Calculations on chalcopyrite silver aluminium selenide with r2SCAN yield a volumetric mass density of 4.94 g/cm^3, an energy relative to competing phases of -49 meV per atom and a cohesive energy of 3.62 eV/atom. In the lab, it shows a density of 5.07 g/cm³ (chalcopyrite, X-ray).